DFT results

With GGA-PBEsol, we obtain for LaYSc8Ga2N12 (C2/m) a cell volume per atom of 11.9 Å3/atom.